DFT results

compound  case  theory  remark  total silver spin population [electrons]  total oxygen spin population [electrons]  total strontium spin population [electrons]  total titanium spin population [electrons]
antiferrodistortive SrTiO3  Ag_Ti, net charge -1, spin quantum number 1, approx. C1 local symmetry  PBEsol on HSE06 geometries  some of the distortion may be the host's own  0.76  1.10  -0.02  0.16